rhombohedral Sc2AsSe (No. 166) / r2SCAN meta-GGA / interband contribution to ε_2 at 3 eV: 8.0 / interband contribution to ε_2 at 5 eV: 10
rhombohedral NbTi4C3N2 (No. 166) / r2SCAN meta-GGA / interband contribution to ε_2 at 0.5 eV: 64 / interband contribution to ε_2 at 0.75 eV: 39 / interband contribution to ε_2 at 1 eV: 14 / interband contribution to ε_2 at 1.25 eV: 8.0 / interband contribution to ε_2 at 1.5 eV: 6.1 / interband contribution to ε_2 at 2 eV: 6.3
tetragonal PdSrAs (No. 109) / r2SCAN meta-GGA / interband contribution to ε_2 at 0.5 eV: 33 / interband contribution to ε_2 at 0.75 eV: 11 / interband contribution to ε_2 at 1 eV: 13 / interband contribution to ε_2 at 1.25 eV: 7.2 / interband contribution to ε_2 at 1.5 eV: 9.0 / interband contribution to ε_2 at 2 eV: 13
orthorhombic Zn4Rh4Y3 (No. 71) / r2SCAN meta-GGA / interband contribution to ε_2 at 3 eV: 13 / interband contribution to ε_2 at 5 eV: 5.1